Q: What does r2SCAN+U give for Pb4Fe3O8Cl (P4/mmm)?
A: The net moment is 0.00 μB/atom.

Task: estimate the r²SCAN result for CsIn3O5 (Pnma).
Answer: rms displacement at 298 K (Cs, a) 0.140 Å, rms displacement at 298 K (Cs, b) 0.096 Å, rms displacement at 298 K (Cs, c) 0.136 Å, rms displacement at 298 K (In, a) 0.089 Å, rms displacement at 298 K (In, b) 0.073 Å and rms displacement at 298 K (In, c) 0.083 Å

Task: estimate the r2SCAN+U and HSE06 result for GaWMoO$_6$ (Pc, monoclinic).
Answer: elastic constant (C11) 314 GPa, elastic constant (C12) 210 GPa, elastic constant (C13) 182 GPa, elastic constant (C22) 312 GPa, elastic constant (C23) 182 GPa and elastic constant (C33) 404 GPa

Task: estimate the r2SCAN+U result for Ag2FeScO4 (P-3m1) (at 300 K).
Answer: lattice thermal conductivity within one 100 nm grain (a) 11 W/(m K), lattice thermal conductivity within one 100 nm grain (b) 11 W/(m K) and lattice thermal conductivity within one 100 nm grain (c) 12 W/(m K)

Q: What does r²SCAN give for LiNbO3-type ZnSnO$_3$ (R3c, rhombohedral)?
A: The band edge's slope at 300 K (conduction edge at a fixed lattice) is -0.20 meV/K, the band edge's zero point shift (conduction edge at a fixed lattice) is -118 meV and the band edge's shift at 300 K (conduction edge at a fixed lattice) is -151 meV.

Task: estimate the HSE06 with spin–orbit coupling result for negative charge carriers (e⁻) in Zr$_3$GeO$_8$ (I$\bar{4}$2m, tetragonal).
Answer: Seebeck coefficient at 900 K (doping 1e+18 per cm³) -812 μV/K, Seebeck coefficient at 900 K (doping 1e+19 per cm³) -614 μV/K, Seebeck coefficient at 900 K (doping 1e+20 per cm³) -416 μV/K and Seebeck coefficient at 900 K (doping 1e+21 per cm³) -224 μV/K

Task: estimate the r²SCAN result for K4PbO4 (P-1).
Answer: mean phonon frequency (K) 131 cm-1, mean phonon frequency (Pb) 117 cm-1 and mean phonon frequency (O) 309 cm-1

Q: What does r2SCAN+rVV10 give for IrTe6Cl3 (R-3c) (at 300 K)?
A: The median speed (heat carriers along the worst direction) is 1.1 km/s and the median lifetime (heat carriers along the worst direction) is 22 ps.

Q: What does r²SCAN give for CoRu3 (P-6m2)?
A: The rms displacement at 298 K (Co, c) is 0.057 Å, the rms displacement at 298 K (Co, perpendicular to c) is 0.078 Å, the rms displacement at 298 K (Ru, c) is 0.054 Å and the rms displacement at 298 K (Ru, perpendicular to c) is 0.048 Å.

Task: estimate the HSE result for potassium manganate(VII) (Pnma).
Answer: electronic permittivity 2.74, refractive index 1.66, birefringence 0.031, reflectance below the gap 0.061 and electronic polarisability 8.24 Å³ per formula unit
In the lab, KMnO4 (Pnma) shows a refractive index of 1.59 (orthorhombic, H0_2, at 589 nm).

Task: estimate the PBEsol with spin–orbit coupling result for La$_5$PtSe$_4$ (I4/mmm, tetragonal).
Answer: electron phonon coupling lambda 0.32, three lowest branches share of lambda 32 %, superconducting temperature 0.00 K, superconducting temperature anisotropic 0.00 K, Sommerfeld coefficient with phonon enhancement 16 mJ/(K² mol of formula units) and states of both spins at Fermi level 0.53 per eV per atom

Task: estimate the r2SCAN+rVV10 result for Mg(NO$_3$)$_2$·2H$_2$O (P2$_1$/c, monoclinic).
Answer: rms displacement along one axis at 0 K (Mg) 0.056 Å, rms displacement along one axis at 0 K (N) 0.056 Å, rms displacement along one axis at 0 K (H) 0.156 Å and rms displacement along one axis at 0 K (O) 0.070 Å

Q: What does r2SCAN+rVV10 and r2SCAN give for ZnSn2Se4 (C2) (remark: signs depend on the cell's orientation)?
A: The piezoelectric stress coefficient (e34) is -0.06 C/m² and the piezoelectric stress coefficient (e36) is 0.22 C/m².

Q: What does r²SCAN give for Zr$_3$TiN$_4$ (R$\bar{3}$m, rhombohedral)?
A: The superconducting temperature at other mu star (0.10) is 16 K and the superconducting temperature at other mu star (0.16) is 10 K.

Task: estimate the r²SCAN result for AcHS (P63/mmc).
Answer: mean on site force constant (Ac) 145 N/m, mean on site force constant (H) 54 N/m and mean on site force constant (S) 84 N/m

Q: What does r2SCAN with spin–orbit coupling give for negative charge carriers (e⁻) in ThFe$_4$P$_{12}$ (Im$\bar{3}$, cubic) (remark: The undoped crystal's own electrons and holes change the coefficient by 10 μV/K or more up to 10¹⁸ per cm³ at 600 K and up to 10¹⁹ at 900 K, and the second set's often at heavier doping and lower temperature too. Those values, of which some even have their sign reversed, hang on the gap, and on giving electrons and holes the same relaxation time. r2SCAN usually makes a gap too narrow. HSE06 gives these bands a gap of 1.05 eV)?
A: The Seebeck coefficient at 900 K (doping 1e+18 per cm³) is 92 μV/K, the Seebeck coefficient at 900 K (doping 1e+19 per cm³) is -524 μV/K, the Seebeck coefficient at 900 K (doping 1e+20 per cm³) is -412 μV/K and the Seebeck coefficient at 900 K (doping 1e+21 per cm³) is -216 μV/K.